DD-RSH-CAM gives interstitial Ti in ZrO2 (space group Pca21) a distance from the Ti atom to its nearest neighbour, O (charge +4) of 1.88 Å, a distance from the Ti atom to its nearest neighbour, O (charge +3) of 1.91 Å, a distance from the Ti atom to its nearest neighbour, O (charge +2) of 1.94 Å, a distance from the Ti atom to its nearest neighbour, O (charge +1) of 1.97 Å and a distance from the Ti atom to its nearest neighbour, O (charge 0) of 2.04 Å. DFT (r2SCAN) gives Ti<sub>i</sub> in ceria (CeO<sub>2</sub>) a distance from the Ti atom to its nearest neighbour, O (charge +2) of 2.21 Å. DD-RSH-CAM predicts that Ti on Zr's site in ZrSiO4 (space group I41/amd) (remark: this charge state isn't settled) has a distance from the Ti atom to its nearest neighbour, O (charge -2) of 2.14 Å and a displacement of the Ti atom from the lattice site (charge -2) of 0.15 Å. DD-RSH-CAM gives Ti<sub>Hf</sub> in ZrHfO<sub>4</sub> (space group P-1) (alloy with an ordered atomic arrangement) (remark: this charge state isn't settled) a distance from the Ti atom to its nearest neighbour, O (charge +2) of 1.90 Å, a displacement of the Ti atom from the lattice site (charge +2) of 0.26 Å, a distance from the Ti atom to its nearest neighbour, O (charge 0) of 1.86 Å, a displacement of the Ti atom from the lattice site (charge 0) of 0.11 Å, a distance from the Ti atom to its nearest neighbour, O (charge -1) of 2.02 Å and a displacement of the Ti atom from the lattice site (charge -1) of 0.06 Å. hybrid DFT (HSE06) predicts that Ti<sub>i</sub> in cuprite Cu<sub>2</sub>O (remark: this charge state isn't settled) has a distance from the Ti atom to its nearest neighbour, O (charge +3) of 1.99 Å and a distance from the Ti atom to its nearest neighbour, O (charge +2) of 1.80 Å. DFT (r2SCAN) predicts that Ti<sub>i</sub> in rhombohedral AlLaO<sub>3</sub> (remark: the guest may have taken a host atom's site) has a distance from the Ti atom to its nearest neighbour, O (charge +4) of 1.80 Å. DFT (r2SCAN) predicts that Ti<sub>i</sub> in HfO<sub>2</sub> (space group P4<sub>2</sub>/nmc) has a distance from the Ti atom to its nearest neighbour, O (charge +4) of 1.91 Å, a distance from the Ti atom to its nearest neighbour, O (charge +3) of 1.92 Å, a distance from the Ti atom to its nearest neighbour, O (charge +2) of 2.10 Å, a distance from the Ti atom to its nearest neighbour, O (charge +1) of 2.15 Å and a distance from the Ti atom to its nearest neighbour, O (charge 0) of 2.16 Å. DFT (r2SCAN) gives Ti on Ge's site in rutile GeO2 (space group P42/mnm) a distance from the Ti atom to its nearest neighbour, O (charge 0) of 1.93 Å and a displacement of the Ti atom from the lattice site (charge 0) of 0.00 Å. DFT (r2SCAN) gives Ti on Y's site in cubic Y2O3 (space group Ia-3) (on the 8a site with 6 O neighbours at a mean 2.28 Å) a distance from the Ti atom to its nearest neighbour, O (charge -1) of 2.24 Å and a displacement of the Ti atom from the lattice site (charge -1) of 0.02 Å. DFT (r2SCAN) predicts that Ti on Nb's site in B-Nb2O5 (space group C2/c) has a distance from the Ti atom to its nearest neighbour, O (charge +3) of 1.82 Å, a displacement of the Ti atom from the lattice site (charge +3) of 0.47 Å, a distance from the Ti atom to its nearest neighbour, O (charge +2) of 1.85 Å and a displacement of the Ti atom from the lattice site (charge +2) of 0.52 Å. DD-RSH-CAM gives Ti on Ta's site in ferroelectric LiTaO3 (space group R3c) (remark: this charge state isn't settled) a distance from the Ti atom to its nearest neighbour, O (charge +3) of 1.76 Å, a displacement of the Ti atom from the lattice site (charge +3) of 0.61 Å, a distance from the Ti atom to its nearest neighbour, O (charge +2) of 1.78 Å, a displacement of the Ti atom from the lattice site (charge +2) of 0.42 Å, a distance from the Ti atom to its nearest neighbour, O (charge -1) of 1.85 Å and a displacement of the Ti atom from the lattice site (charge -1) of 0.05 Å. DFT (r2SCAN) gives Ti<sub>Y</sub> in trigonal YOF a distance from the Ti atom to its nearest neighbour, O (charge +1) of 1.86 Å, a displacement of the Ti atom from the lattice site (charge +1) of 0.51 Å, a distance from the Ti atom to its nearest neighbour, O (charge 0) of 1.96 Å, a displacement of the Ti atom from the lattice site (charge 0) of 0.33 Å, a distance from the Ti atom to its nearest neighbour, O (charge -1) of 2.24 Å and a displacement of the Ti atom from the lattice site (charge -1) of 0.06 Å.